Calculated properties

r2SCAN+rVV10 predicts that a C atom (bonded to 2 H, C and Ga, and to Ru of the surface; one of 3 alike) of intact adsorbed GaEt3 on clean Ru(0001) (coverage 0.99 per nm²) (remark: at best metastable, as a reacted form is lower) has a shortest C–H bond of 1.09 Å, a largest bond length d(C–H) of 1.13 Å, a d(C–C) of 1.53 Å, a r(C-Ga) of 2.03 Å, a bond length between adsorbate C and surface Ru of 2.56 Å and a z − z(top heavy atom of the adsorbate-free surface) of 2.6 Å.
r2SCAN+rVV10 gives a C atom (in CH3AlCl; bonded to 3 H and Al) of reacted AlMe2Cl (split into CH3AlCl (on O) and CH3 (on Si)) on surface of dried amorphous SiO2, with exposed Si atoms under strain and 1.4 free OH per square nanometre (coverage 0.69 per nm²) (remark: one small patch, and a learned potential made the glass; the surface is metastable, as it has a lower form; other products may be lower) a shortest C–H bond of 1.09 Å, a largest bond length d(C–H) of 1.10 Å, a r(C-Al) of 1.93 Å and a z − z(top heavy atom of the adsorbate-free surface) of 1.9 Å.
r2SCAN+rVV10 predicts that a C atom (bonded to 3 H and N; C-N 1.35 Å; one of 2 alike) of intact adsorbed ZrCp(NMe2)3 on Ir(111), with a quarter layer of O in fcc hollows (2×2) (coverage 0.98 per nm²) has a shortest C–H bond of 1.09 Å, a largest bond length d(C–H) of 1.29 Å and a z − z(top heavy atom of the adsorbate-free surface) of 1.8 Å.
r2SCAN+rVV10 predicts that a C atom (bonded to 3 H and C) of intact adsorbed acetic acid on OH-terminated amorphous HfO2 (6.7 OH nm⁻²) (coverage 0.84 per nm²) (remark: one small patch, and a learned potential made the glass) has a shortest C–H bond of 1.09 Å, a largest bond length d(C–H) of 1.10 Å, a d(C–C) of 1.49 Å and a z − z(top heavy atom of the adsorbate-free surface) of 0.0 Å.